Calculated properties

formula	symmetry	functional	theoretical largest eigenvalue gap in the neighborhood of the Fermi level [eV]	theoretical HOMO-LUMO energy gap ΔEHL [eV]
ordered InP0.625As0.375	Cm	r²SCAN	0.633	0.633